Computed values

When a (110) film of CdZnS2 (about 10 Å thick ({21-30} on the underlying hexagonal axes), with Te for the outermost S) is calculated with hybrid DFT (HSE06), the electron affinity (EA) is 3.7 eV. We ran DFT (r2SCAN) on Sb2Se3 (010) in P2_1/m, no. 11 (t_film = 4.0 Å) and found that its electron affinity (EA) is 3.6 eV. Experimentally, Sb2Se3 (Pnma) has an electron affinity of 4.15 eV. When an isolated sheet of PtSe2Br2 in C2/m, no. 12 (thickness of 3 layers) is calculated with HSE06+D3, the electron affinity (EA) is 5.2 eV. We ran hybrid DFT (HSE06) on the (100) surface of Tl2ZnF4 in I4/mmm (10.3 Å film) and found that its electron affinity (EA) is 2.6 eV. When the (100) surface of K2MgSnTe4 in I-42m (4.3 Å film) is calculated with DFT (r2SCAN), the electron affinity (EA) is 3.7 eV. When an isolated sheet of ordered W0.5Mo0.5S2 is calculated with hybrid DFT (HSE06), the electron affinity (EA) is 4.0 eV. When an isolated sheet of AlGaS3 in Cmc2_1, no. 36 (1-layer-thick film) is calculated with r²SCAN+D3(BJ), the electron affinity (EA) is 3.7 eV. We ran hybrid DFT (HSE06) on Pb7S5Se2 (100) in P-1, no. 2 (t_film = 8.2 Å) and found that its electron affinity (EA) is 3.4 eV. We ran WC on Cs2SiH2F4 (010) in C2/m, no. 12 (t_film = 11.8 Å) and found that its electron affinity (EA) is 1.5 eV. We ran DFT (r2SCAN) on CrLaS3 (001) in Pnma, no. 62 (t_film = 6.5 Å) and found that its electron affinity (EA) is 3.7 eV. When the (10-11) surface of ilmenite-type MgGeO3 in R-3 (16.4 Å film) is calculated with SCAN, the electron affinity (EA) is 3.1 eV. We ran EV93 on ZnCd3S3Te (010) in Cm, no. 8 (t_film = 8.3 Å) and found that its electron affinity (EA) is 3.3 eV. When RbSb (010) in P2_1/c, no. 14 (t_film = 7.2 Å) is calculated with DFT (PBEsol), the electron affinity (EA) is 2.7 eV. When InAgSTe (010) in Cc, no. 9 (t_film = 4.3 Å) is calculated with DFT (r2SCAN), the electron affinity (EA) is 3.7 eV. When the (110) surface of Co2P2O7 in C2/m (10.0 Å film) is calculated with DFT (PBEsol), the electron affinity (EA) is 5.7 eV. When ordered AlP0.5Sb0.5 (110) in I-42d, no. 122 (t_film = 8.2 Å) is calculated with HSE12, the electron affinity (EA) is 4.0 eV. We ran HISS on a neutral Se vacancy (3-fold site) in a sheet of Mg2Al2S2Se3 (36-atom cell) (remark: doubtful) and found that its electron affinity (EA) is 4.4 eV. When orthorhombic-I HfO2 (010) (t_film = 15.0 Å) is calculated with hybrid DFT (HSE06), the electron affinity (EA) is 2.7 eV. Experimentally, HfO2 (phase not stated) has an electron affinity of 2.7 eV. We ran HSEsol+SOC on CuCaAs (110) in I4_1md, no. 109 (t_film = 7.2 Å) (remark: doubtful: this k-mesh is coarse for a metal) and found that its electron affinity (EA) is 3.5 eV. We ran DFT (PBEsol) on ZnGeN2 (11-20) in R3m, no. 160 (t_film = 8.0 Å) and found that its electron affinity (EA) is 5.1 eV. When SnSc4C2Se (11-20) in P-6m2, no. 187 (t_film = 5.1 Å) is calculated with DFT (r2SCAN), the electron affinity (EA) is 3.4 eV. When a film with its surfaces parallel to the (110) planes of BiCuCa (t ≈ 9 Å, outermost Ca atoms replaced with Mg) is calculated with PBEsol+D3(BJ), the electron affinity (EA) is 3.9 eV. We ran r²SCAN+rVV10 on ordered ZnSe0.5Te0.5 (110) in I-42d, no. 122 (t_film = 6.2 Å) and found that its electron affinity (EA) is 3.6 eV. We ran HSE12 on an isolated sheet of SiTe2 and found that its electron affinity (EA) is 3.3 eV.